Compound & Space group & Case & Functional & Remark & Result \\
\hline
Na$_{8}$GeAs$_{4}$ & #227 & Ge$_{i}$ & hybrid DFT (HSE06) & - & transition level above valence band (+2/+1) 0.62 eV; transition level below conduction band (+2/+1) 0.08 eV; transition level above valence band (+1/0) 0.68 eV; transition level below conduction band (+1/0) 0.02 eV \\
2H-tungsten disulfide & #194 & P$_{S}$ & r²SCAN+rVV10 with HSE06 band edges & - & transition level above valence band (0/-1) 0.10 eV; transition level below conduction band (0/-1) 1.56 eV \\
BiSb$_{3}$Te$_{6}$ & #166 & Sb$_{i}$ & hybrid DFT (HSE06) & - & transition level above valence band (+3/+1) 0.48 eV; transition level below conduction band (+3/+1) 0.05 eV \\
SrBi6O4(PO4)4 & P-1 & Bi vacancy, site 2i at 0.33 0.13 0.51 & hybrid DFT (HSE06) & - & transition level above valence band (+2/+1) 0.39 eV; transition level below conduction band (+2/+1) 4.54 eV; transition level above valence band (+1/-3) 1.48 eV; transition level below conduction band (+1/-3) 3.45 eV \\
Ba$_{3}$ThSe$_{5}$S$_{2}$ & #44 & Cl$_{S}$ & hybrid DFT (HSE06) & - & transition level above valence band (+1/-1) 0.99 eV; transition level below conduction band (+1/-1) 1.49 eV \\
tetragonal zircon bismuth vanadate & #141 & Fe$_{V}$ & r²SCAN with HSE06 band edges & further charges may be stable & transition level above valence band (+2/+1) 0.19 eV; transition level below conduction band (+2/+1) 3.55 eV; transition level above valence band (+1/-2) 1.38 eV; transition level below conduction band (+1/-2) 2.36 eV \\
calcium pyroantimonate & #74 & Li$_{Ca}$, 4a position with (x, y, z) = (0, 0, 0) & hybrid DFT (HSE06) & further charges may be stable & transition level above valence band (+1/0) 0.39 eV; transition level below conduction band (+1/0) 3.39 eV; transition level above valence band (0/-1) 0.78 eV; transition level below conduction band (0/-1) 3.01 eV \\
monoclinic rubidium tantalate & #12 & Ti$_{Ta}$, 4h site at (0, 0.19, 0.5) & r²SCAN with HSE06 band edges & - & transition level above valence band (0/-1) 1.29 eV; transition level below conduction band (0/-1) 3.84 eV; transition level above valence band (-1/-2) 4.78 eV; transition level below conduction band (-1/-2) 0.35 eV \\
LaInS$_{3}$ & #62 & S$_{i}$ & r²SCAN with HSE06 band edges & - & transition level above valence band (+2/0) 0.58 eV; transition level below conduction band (+2/0) 1.21 eV \\
AuOF & R-3 & O vacancy & r²SCAN with HSE06 band edges & further charges may be stable & transition level above valence band (0/-1) 2.68 eV; transition level below conduction band (0/-1) 0.55 eV \\
IGZO & #10 & Al$_{Zn}$–V$_{Ga}$ pair, ordered alloy & PBE0 & the host may rearrange around Al_Zn–v_Ga(+1); Al_Zn–v_Ga(-2) can rearrange into a lower defect; Al_Zn–v_Ga can rearrange into a lower defect & transition level above valence band (+1/-2) 1.80 eV \\
wurtzite AlN & P63mc & Mg on Al's site next to Zr on Al's site & DFT (r2SCAN) & at or just beyond a band edge in HSE06 & transition level above valence band (-1/-2) 5.28 eV \\
bismuth telluride & #12 & Te$_{Bi}$, atomic position 4i: 0.23, 0, 0.69 & DD-RSH-CAM & - & transition level above valence band (+1/0) 0.41 eV; transition level below conduction band (+1/0) 0.00 eV \\
zinc oxide & - & N$_{O}$–Li$_{i}$ pair & DFT (r2SCAN) & N_O–Li_i(+4) may not be converged & transition level above valence band (+4/+1) -0.91 eV \\
alpha-triphosphorus pentanitride & #15 & Si$_{N}$, 8f (0.14, 0.36, 0.9) & hybrid DFT (HSE06) & - & transition level above valence band (+3/+2) 0.27 eV; transition level below conduction band (+3/+2) 4.79 eV; transition level above valence band (+2/+1) 0.99 eV; transition level below conduction band (+2/+1) 4.07 eV; transition level above valence band (+1/0) 1.19 eV; transition level below conduction band (+1/0) 3.87 eV \\
AgAuTeSe3 & P21/m & Cl on Se's site, site 2e at 0.4 0.25 0.35 & hybrid DFT (HSE06) & further charges may be stable & transition level above valence band (+1/0) 0.20 eV; transition level below conduction band (+1/0) 0.02 eV \\
Li$_{4}$Ca$_{2}$MgSi$_{2}$N$_{6}$ & #12 & Cr$_{Mg}$ & r²SCAN with HSE06 band edges & further charges may be stable & transition level above valence band (0/-1) 4.37 eV; transition level below conduction band (0/-1) 0.22 eV \\
CaF2 & Fm-3m & La on Ca's site next to interstitial F & PBE0 & the host may rearrange around La_Ca–F_i(-1); the host may rearrange around La_Ca–F_i(-2) & transition level above valence band (-1/-2) 9.78 eV \\
Fe2TiSi & Fm-3m & Ti vacancy & r²SCAN with HSE06 band edges & - & transition level above valence band (-1/-3) 0.90 eV; transition level below conduction band (-1/-3) 1.03 eV; transition level above valence band (-3/-4) 1.10 eV; transition level below conduction band (-3/-4) 0.83 eV \\
MgCd$_{2}$Te$_{3}$ & #9 & F$_{Te}$, 4a position with (x, y, z) = (0.38, 0.42, 0.13) & r²SCAN+rVV10 with HSE06 band edges & - & transition level above valence band (+1/-1) 1.39 eV; transition level below conduction band (+1/-1) 0.76 eV \\
Zn$_{2}$VN$_{3}$ & #36 & Al$_{Zn}$ & hybrid DFT (HSE06) & further charges may be stable & transition level above valence band (+1/0) 2.23 eV; transition level below conduction band (+1/0) 0.12 eV \\
barium zinc niobate & #164 & Zn$_{Ba}$, Wyckoff 2d, x = 1/3, y = 2/3, z = 0.34 & r²SCAN with HSE06 band edges & further charges may be stable & transition level above valence band (+3/+2) 0.72 eV; transition level below conduction band (+3/+2) 3.63 eV; transition level above valence band (+2/0) 0.80 eV; transition level below conduction band (+2/0) 3.55 eV \\
Ba$_{3}$In$_{2}$P$_{4}$ & #15 & Mg$_{In}$ & r²SCAN+rVV10 with HSE06 band edges & - & transition level above valence band (+1/-1) 0.15 eV; transition level below conduction band (+1/-1) 1.67 eV \\
Cu$_{2}$SiSe$_{3}$ & #9 & Ni$_{Cu}$, 4a position with (x, y, z) = (0.01, 0.25, 0.5) & r²SCAN with HSE06 band edges & - & transition level above valence band (+1/0) 0.55 eV; transition level below conduction band (+1/0) 0.84 eV; transition level above valence band (0/-1) 1.29 eV; transition level below conduction band (0/-1) 0.11 eV \\
magnesium metaphosphate & #15 & Cu$_{Mg}$, Wyckoff 4c, x = 0.25, y = 0.25, z = 0 & hybrid DFT (HSE06) & - & transition level above valence band (+1/0) 0.60 eV; transition level below conduction band (+1/0) 7.14 eV; transition level above valence band (0/-1) 4.69 eV; transition level below conduction band (0/-1) 3.05 eV \\
LiNbO3-type zinc metagermanate & - & Sm$_{Zn}$ & r²SCAN with HSE06 band edges & 4f levels left out & transition level above valence band (+1/0) 3.67 eV; transition level below conduction band (+1/0) 0.01 eV \\
ZrRhSb & #216 & H$_{i}$ & hybrid DFT (HSE06) & - & transition level above valence band (+1/-1) 0.98 eV; transition level below conduction band (+1/-1) 0.56 eV \\
InSiTe$_{3}$ & #12 & Br$_{Te}$, 8j, frac. coords. 0.24 0.17 0.74 & hybrid DFT (HSE06) & further charges may be stable & transition level above valence band (+1/0) 1.07 eV; transition level below conduction band (+1/0) 0.03 eV \\
CdAlSbTe & #160 & V$_{Sb}$ & r²SCAN+rVV10 with HSE06 band edges & further charges may be stable & transition level above valence band (+3/+1) 0.10 eV; transition level below conduction band (+3/+1) 1.68 eV; transition level above valence band (+1/0) 0.50 eV; transition level below conduction band (+1/0) 1.27 eV; transition level above valence band (0/-1) 0.65 eV; transition level below conduction band (0/-1) 1.12 eV \\
RbBSe$_{3}$ & #14 & N$_{Se}$, site multiplicity 4, Wyckoff letter e, coordinates 0.04 0.69 0.86 & r²SCAN+rVV10 with HSE06 band edges & - & transition level above valence band (0/-1) 0.82 eV; transition level below conduction band (0/-1) 1.68 eV \\
rutile germanium dioxide & #136 & V$_{Ge}$–H$_{i}$ pair & DFT (r2SCAN) & the host may rearrange around v_Ge–H_i(0); v_Ge–H_i can rearrange into a lower defect & transition level above valence band (0/-2) 0.36 eV \\
CuAu-type In$_{0.5}$Ga$_{0.5}$P & - & P$_{Ga}$ & r²SCAN with HSE06 band edges & - & transition level above valence band (+2/+1) 0.81 eV; transition level below conduction band (+2/+1) 0.94 eV; transition level above valence band (+1/0) 1.02 eV; transition level below conduction band (+1/0) 0.73 eV; transition level above valence band (0/-1) 1.68 eV; transition level below conduction band (0/-1) 0.07 eV \\